DFT results

MACE-MPA-0 (machine-learned potential) run on ordered Ta₀.₂₅Nb₀.₇₅C (#47) finished: volume = 11 Å³ per atom
PET-OMat-S (machine-learned potential) run on ZrO2 (P42/nmc) finished: shear modulus (Hill average) = 58.36 GPa, Young's modulus (Hill average) = 157.0 GPa, elastic constant C11 = 348.4 GPa, elastic constant C12 = 207.1 GPa, elastic constant C13 = 55.67 GPa, elastic constant C33 = 256.1 GPa [measured: Young's modulus = 210 GPa (tetragonal, ceramic, Y2O3-stabilised (Y-TZP)); ZrO2 (monoclinic, P21/c): shear modulus = 96 GPa (polycrystal, 298 K)]